Calculated properties

NbCrC (100) in #129, 6.2 Å slab
functional: SevenNet-l3i5 (machine-learned potential)
γ_surf: 2.69 J m-2

AgCuAl2 in P4mm, (110) surface, 4.0 Å film
functional: PBE+D3
remark: doubtful: it includes the strain energy of another functional's geometry
γ_surf: 1.47 J m-2

B20 NiSi, neutral missing Ni atom, periodic cell with 32 atoms
functional: GGA-PBEsol
average DOS within approximately ±0.4 eV of the Fermi level: 0.374 states/eV per atom

NiAl₂ (100) in #12, 18.9 Å slab
functional: GGA-PBEsol
electron work function: 4.45 eV

PtNiO4 in C2/m, sheet, 1 layer
functional: PBE+D3(BJ)
CBM depth below vacuum: 6.79 eV

Sc2AlIn3N6 in C2/m, (010) surface, 14.3 Å film
functional: GGA-PBE
ionization energy: 3.72 eV

HgP4 in P21/c, Se substituting for P (next to 2 P), 1 in 24
functional: r²SCAN
calculated maximum bandgap in the neighbourhood of the Fermi energy: 0.375 eV
calculated energy gap between occupied and unoccupied states: 0.000 eV

Sn₂Ge₂C in #8
functional: PET-MAD-S 1.6 (machine-learned potential)
bulk modulus: 72 GPa

Ti₂BC (100) in #11, 4.4 Å slab
functional: r²SCAN
electron work function: 3.19 eV

H₂NiO₂ in #164, two-dimensional crystal, 4L
functional: HSE03
net magnetic moment μ: 0.40 μB/atom

GeSiCSn in #6
functional: PBE+D3(BJ)
average DOS within approximately ±0.4 eV of the Fermi level: 0.099 states/eV per atom

Hf3Zr3N4 in Cm
functional: GGA-PBEsol
lattice parameter a: 15.77 Å
unit-cell edge length b: 3.215 Å
c lattice constant: 5.495 Å
volumetric mass density: 10.33 g/cm3
nearest-neighbor distance averaged over all atoms: 2.209 Å
angle β between the conventional lattice vectors a and c: 93.80 °

FeCoNi in Imm2
functional: LDA
volume: 10.2 Å3/atom

Cd₃HgSeTe₃ (112̄0) in #160, 6.8 Å slab
functional: GGA-PBEsol
ionization energy: 5.23 eV

Zr₂TiN₃ in #164
functional: GGA-PBEsol
lattice parameter a: 3.150 Å
c lattice constant: 7.673 Å

AgCuAs₂S₂ (100) in #31, 5.8 Å slab
functional: PET-OMAD-S (machine-learned potential)
γ_surf: 0.32 J m-2